Simulation summary

When the reaction Si-C + CH3OH → Si-OCH3 + H-C of one molecule with one Si-C bond in organosilicate glass (SiCOH) with CH2 as a quarter of its bridges (modelled as Si32C16O48H32) (at one 1.85 Å bond picked as typical, with the attacked Si bonded to 2 O and 2 C, and the leaving C to 2 H and 2 Si at angles of 109°, 109° and 110° to the bond) is calculated with r2SCAN+rVV10 (remark: this method missed its lab check on reaction energies; the glass is a bond-switching model), the ΔE_r with respect to the isolated gas molecule and the empty glass host (exothermic if < 0) is 0.05 eV.

We ran r2SCAN+rVV10//rev-vdW-DF2 on the reaction AlH(N(CH3)3)* → Al(N(CH3)3)* + H* on Al/Cu-terminated η2-CuAl(001) (axes b < c < a) (remark: this method puts whole depositions too far uphill) and found that its Δ_rE for separately adsorbed species is 0.34 eV.